Computed values

1. ZrO2:Y (12.5 cat%) in the monoclinic P21/c phase with compensating V_O on 3.12% of sites, clamped to the polar phase's (001) plane at +2% biaxial strain, in its own lowest orientation, one quasi-random Zr28Y4O62 cell: r²SCAN+rVV10 mean Born effective charge of Y 3.94 e, mean Born effective charge of Zr 5.22 e, mean Born effective charge of O -2.61 e
2. bare amorphous InGaZnO4 substrate, Si atom (bonded to N and 3 C; one of 2 alike) of intact adsorbed SiMe3(NHSiMe3), coverage 0.86 per nm²: HSE06 ΔSCF on r²SCAN+rVV10 geometries (remark: its lab check passed, but had no case like this; one small patch, and a learned potential made the glass; a bond of the surface opens) core-level Si 2p3/2 binding energy (from the vacuum level of the adsorbate-free surface, calibrated to one measured line) 106.76 eV
3. amorphous indium gallium zinc oxide with an atomic ratio of In:Ga:Zn = 1:2:1, O atom (bonded to 3 Ga and 1 Zn; to 2 Ga and 1 Zn without the defect; 2.66 Å from the defect) at interstitial H (charge -1; as a hydroxyl; nearest metals Ga at 2.5 Å, Ga at 2.6 Å, Ga at 2.6 Å, Ga at 2.6 Å and In at 2.6 Å): HSE06 on r²SCAN geometries (remark: such values missed their lab check; a learned potential made the glass; metals trap two of the electrons, and in HSE06 such forms are almost never as stable as charge +1) quadrupole coupling C_Q of ¹⁷O 4.19 MHz
4. an isolated pair of neutral Tc and Lu atoms, lowest electronic state found, relative to the separate atoms: scalar-relativistic LDA (remark: not checked against measurements) interaction energy (1.4 Å apart) 21.58 eV, interaction energy (1.5 Å apart) 10.54 eV, interaction energy (1.6 Å apart) 4.036 eV, interaction energy (1.8 Å apart) -1.911 eV, interaction energy (2 Å apart) -4.026 eV